Simulation summary

crystal	space group	case	method	remark	result	observed
LiAgB2S4	I-4	-	PET-MAD-S 1.6 (machine-learned potential)	-	lowest optical phonon at the zone centre (negative if imaginary) 82.63 cm⁻¹	-
Nb5Mo	Cmmm	-	PET-OMat-S (machine-learned potential)	-	lowest optical phonon at the zone centre (negative if imaginary) 111.7 cm⁻¹	-
carbon disulphide	P42/mnm	-	rVV10	-	lowest optical phonon at the zone centre (negative if imaginary) 58.57 cm⁻¹	-
AlB2-type chromium diboride	-	-	DFT (r2SCAN)	doubtful	lowest optical phonon at the zone centre (negative if imaginary) 426.0 cm⁻¹	-
Cs3Cl2Br	P-6m2	+1.6% uniaxial strain along [0001]	DFT (PBEsol)	-	lowest optical phonon at the zone centre (negative if imaginary) 34.09 cm⁻¹; mean electronic relative permittivity 2.578; long-wavelength refractive index (mean over directions) 1.606; birefringence (extraordinary less ordinary index) 0.039	-
InAl2BAs4	Cm	-	MACE-MPA-0 (machine-learned potential)	-	lowest optical phonon at the zone centre (negative if imaginary) 60.97 cm⁻¹	-
C4Te6	P21/c	-	rVV10	-	lowest optical phonon at the zone centre (negative if imaginary) 27.32 cm⁻¹	-
CrCo3	Pmmn	-	DFT (PBEsol)	doubtful	lowest optical phonon at the zone centre (negative if imaginary) 162.6 cm⁻¹	-
Na2PdBr6	R-3	-	PET-MAD-S 1.6+D3(BJ) (machine-learned potential)	-	lowest optical phonon at the zone centre (negative if imaginary) 41.41 cm⁻¹	-
C18H10F2N2O4	P-1	at 2 GPa	rVV10	-	lowest optical phonon at the zone centre (negative if imaginary) 69.35 cm⁻¹	-
LaVMnP2	I-4m2	-	DFT (r2SCAN)	doubtful	lowest optical phonon at the zone centre (negative if imaginary) 106.5 cm⁻¹	-
Zn4ScAlO7	P63/mmc	-	MACE-MPA-0 (machine-learned potential)	-	lowest optical phonon at the zone centre (negative if imaginary) 26.15 cm⁻¹	-
BaSrHf2O6	R3m	-	DFT (r2SCAN)	doubtful	lowest optical phonon at the zone centre (negative if imaginary) -113.1 cm⁻¹	-
Ni2Fe3Co2	Imm2	-	MACE-MPA-0 (machine-learned potential)	-	lowest optical phonon at the zone centre (negative if imaginary) 66.50 cm⁻¹	-
As2O2Se	I4/mmm	-	DFT (PBEsol)	-	lowest optical phonon at the zone centre (negative if imaginary) -185.1 cm⁻¹	-
Fe2CoPdNi4	P4/mmm	-	DFT (r2SCAN)	-	lowest optical phonon at the zone centre (negative if imaginary) 139.7 cm⁻¹	-
RuCu2	Cmcm	-	DFT (PBEsol)	-	lowest optical phonon at the zone centre (negative if imaginary) 130.7 cm⁻¹	-
titania	P63/mmc	at 4 GPa	DFT (PBEsol)	-	lowest optical phonon at the zone centre (negative if imaginary) -104.1 cm⁻¹; mean electronic relative permittivity 3.180; long-wavelength refractive index (mean over directions) 1.783; birefringence (extraordinary less ordinary index) 0.007	TiO2 (phase not stated) at ambient pressure: refractive index = 2.72 (powder, at 589 nm, pigment); TiO2 (rutile, P42/mnm) at ambient pressure: electronic permittivity = 7.37 (weighted mean over directions), size of the birefringence = 0.28 (single crystal, synthetic)
perovskite-type Mn4C	-	-	SevenNet-l3i5 (machine-learned potential)	-	lowest optical phonon at the zone centre (negative if imaginary) 52.66 cm⁻¹	-
TiSiC2	Pmc21	-	PET-MAD-S 1.6 (machine-learned potential)	-	lowest optical phonon at the zone centre (negative if imaginary) 168.1 cm⁻¹	-
C18Br6	Fdd2	at 1.5 GPa	SevenNet-l3i5+D3(BJ) (machine-learned potential)	-	lowest optical phonon at the zone centre (negative if imaginary) 16.69 cm⁻¹	-
IrGe2	Fm-3m	-	DFT (PBEsol)	-	lowest optical phonon at the zone centre (negative if imaginary) 169.9 cm⁻¹	-
Pb3ZnSTe3	R3m	-	PET-OMat-S (machine-learned potential)	-	lowest optical phonon at the zone centre (negative if imaginary) 14.54 cm⁻¹	-
CaAuMg3	I4mm	-	DFT (PBEsol)	-	lowest optical phonon at the zone centre (negative if imaginary) 96.49 cm⁻¹	-